Simulation summary

Al2SbAs [P-4m2] by hybrid DFT (HSE06) (remark: doubtful: it includes the strain energy of another functional's geometry) → mixing energy relative to AlAs and AlSb in the F-43m structure 36.71 meV/atom